{"compound": "Ge1 O2", "system": "(001) thin film, about 7 Å thick, with Si for the outermost Ge", "method": "PBE", "average nearest-neighbor distance [Å]": 1.767, "vertical distance between the top and bottom atoms [Å]": 6.032, "distance from a substituted site to the nearest host atom in the film [Å]": 1.672}
{"compound": "orthorhombic Mo2 Ta1", "space_group": "Fmmm, No. 69", "system": "(110) face, 3.9 Å film", "method": "PBE", "average nearest-neighbor distance [Å]": 2.503, "distance between the top and bottom atomic planes of the slab [Å]": 2.433, "minimum nearest-neighbour distance [Å]": 2.308}